First-principles data

Mg2Ir5GaB2 (#127) was studied in r²SCAN, where its density of states N(E) averaged over approximately EF ± 0.4 eV equals 0.264 states/eV per atom.
Within WC, a neutral Cs vacancy in Cs2KIrH6 (Fm-3m) (40-atom cell, from the pure elements) (remark: doubtful: it includes the strain energy of another functional's geometry) is found to have a formation energy E_f of 2.9 eV.